Computed values

[DFT (LDA)] In3Sn (Cmmm), +1.5% biaxial strain in the (010) plane: V/N = 25.5 A^3/atom